First-principles data

PBEsol gives Co2PtY5 (Fmmm) a near-Fermi-level density of states (DOS, window half-width ≈ 0.4 eV) of 0.930 states/eV per atom.

PBEsol gives HfNSnZn (Cmcm) a near-Fermi-level density of states (DOS, window half-width ≈ 0.4 eV) of 0.275 states/eV per atom, a VRH shear modulus G of 24.65 GPa, an E_VRH of 65.45 GPa, a highest zone-center phonon frequency of the computed cell of 561.6 cm^-1, a VRH Poisson's ratio of 0.327 and a longitudinal sound velocity v_l (polycrystalline) of 3.325 km s⁻¹.

HSE06 predicts that B at the O position (B_{O}) (6-fold site) in BaNb4O6 (P4/mmm) (on 1 of 24 sublattice sites) has a near-Fermi-level density of states (DOS, window half-width ≈ 0.4 eV) of 0.169 states/eV per atom.

r²SCAN+rVV10+SOC predicts that CuTiZr (P4/nmm) has a near-Fermi-level density of states (DOS, window half-width ≈ 0.4 eV) of 0.710 states/eV per atom.